First-principles data

We ran rev-vdW-DF2 on BCl3 on Co(0001) (remark: this method missed its lab check) and found that its adsorption energy (negative values indicate binding) is -1.29 eV and its formation energy w.r.t. HCl(g) + BH3(g) + H2(g) is -3.71 eV.